Within PET-OMat-S (machine-learned potential), ScMo<sub>2</sub>AlIn<sub>3</sub> (Cmmm, #65) (Cmmm order with 25% unlike pairs) is found to have an energy per atom referenced to the Fmm2 atomic arrangement of -12.54 meV atom⁻¹. Ti3NbSi2 (Cmmm) was studied in DFT-LDA (remark: doubtful: it includes the strain energy of another functional's geometry), where its energy per atom referenced to the Fmm2 atomic arrangement equals 12.37 meV atom⁻¹. Cu<sub>2</sub>HgSnS<sub>2</sub>Se<sub>2</sub> (P1, #1) was studied in DFT-LDA (remark: doubtful: it includes the strain energy of another functional's geometry), where its energy per atom referenced to the Fmm2 atomic arrangement equals 9.324 meV atom⁻¹. Zr<sub>2</sub>Ti<sub>2</sub>Si<sub>3</sub>GeTe<sub>4</sub> (Pm, #6) was studied in HSEsol (remark: doubtful: it includes the strain energy of another functional's geometry), where its energy per atom referenced to the Fmm2 atomic arrangement equals 5.594 meV atom⁻¹.